Crystal; Space group; Theory; Result
tetragonal Ca5IrIn2; I4/mcm; r2SCAN; "crystal density 4.43 g/cm3; energy relative to competing phases 43 meV per atom; cohesive energy (E_coh) 3.22 eV/atom; N(EF) 0.50 per eV per atom"
Ba4Pt2HfTiO12; R-3m; r²SCAN+rVV10; "crystal density 8.55 g/cm3; energy relative to competing phases 5 meV per atom; cohesive energy (E_coh) 6.03 eV/atom"